First-principles data

* O vacancy with added 2 H near the interface of SiO2 on the polar faces of 4H-SiC, depth 5.0 Å from interface 1 into amorphous SiO2, 4H-SiC Si face (0001): HSE06 (remark: one site in one model; the passivant doesn't stay bonded at the defect) integrated spin density in charge state +4 0.00 Bohr magnetons
* O interstitial defect in the vicinity of the monoclinic HfO2(001)/a-SiO2 interface, 6.3 Å into the monoclinic HfO2 from interface 1, bonded to 3 Hf + 1 O at charge +2, bonded to 3 Hf at charge -2: HSE06 (remark: one site in one model; the defect moves or rebonds away from this site; its depth differs with its charge) integrated spin density in charge state -2 0.00 Bohr magnetons, d(O–Hf), shortest bond of the O atom, q = -2 2.014 Å, IAO charge of the O atom, charge state -2 -0.74 e
* a regular Si-Si bond with added Cl near the interface of nitrided SiO2 on Si(001), 1.2 Å into the Si from interface 1: HSE06 (remark: one site in one model) integrated spin density in charge state -1 0.00 Bohr magnetons, d(Cl–Si), shortest bond of the Cl atom, q = -1 2.489 Å, IAO charge of the Cl atom, charge state -1 -0.50 e